Calculated properties

Formula, Symmetry, Theory, Result
MoPt₂Ge₃, "Pmc2₁, orthorhombic", DFT-r2SCAN, V_zz at the Mo nucleus -3.75 ×10²¹ V/m²; (V_xx − V_yy)/V_zz at the Mo site 0.76; absolute value of the nuclear quadrupole coupling constant of molybdenum 1.99 MHz; highest zero-field quadrupole resonance frequency of the Mo nuclei 0.548 MHz
calcium hexafluorotitanate, "R3̄, rhombohedral", DFT-r2SCAN, absolute value of the nuclear quadrupole coupling constant of titanium 0.592 MHz; highest zero-field quadrupole resonance frequency of the Ti nuclei 0.127 MHz; V_zz at the F nucleus 5.92 ×10²¹ V/m²; (V_xx − V_yy)/V_zz at the F site 0.06
ordered RbI₀.₈Cl₀.₂, "Immm, orthorhombic", r2SCAN shifted to the HSE06 gap + spin-orbit coupling, n_∞ 1.68; electronic part of the relative permittivity (ε_el) 2.81; real part of the complex refractive index at 589 nm 1.71; long-wavelength refractive-index anisotropy 0.004; double refraction for 589 nm light 0.005; Abbe no. 28
K2LaAcO4, P2/m, DFT-r2SCAN, B/G 1.87; v_l 4.57 km s⁻¹; shear sound velocity 2.55 km s⁻¹; mean sound speed 2.84 km s⁻¹; Debye characteristic temperature 315 K; minimum lattice thermal conductivity 0.75 W m-1 K-1
La₃Pt₈Zn, "R3m, rhombohedral", DFT-r2SCAN, mean interband ε″ (800–2500 nm) 35
AgCrTiS4, I212121, DFT-r2SCAN, separation of the two highest valence bands in the VBM spin channel 0.09 eV
MgRh₆Sb₄, "P6̄m2, hexagonal", DFT-r2SCAN, imaginary part of the dielectric constant due to interband transitions at 3 eV 14; imaginary part of the dielectric constant due to interband transitions at 5 eV 7.9
Rh₂Zn₄GeSi, "P6̄m2, hexagonal", DFT-r2SCAN, average Bader volume of Rh 18.4 Å^3; average Bader volume of Zn 13.0 Å^3; average Bader volume of Ge 15.6 Å^3; average Bader volume of Si 14.0 Å^3
SrNbP, "P4/nmm, tetragonal", r2SCAN+rVV10, first-neighbor distance r(Nb–P) 2.61 Å; first-neighbor distance r(Sr–P) 3.10 Å
MgRu₂Si, "Cmcm, orthorhombic", DFT-r2SCAN, width of the hyperbolic frequency range 0.31 eV; mean interband ε″ (800–2500 nm) 30
Eu₂Tc₂O₇, "Fd3̄m, cubic", DFT-r2SCAN, L* 52; CIELAB a* -2; b* coordinate in CIELAB colour space 0.00; chroma C* 2
Rb₃LiTc₂O₈, "P3̄m1, trigonal", DFT-r2SCAN, ab-plane hole mass 8.5 m_e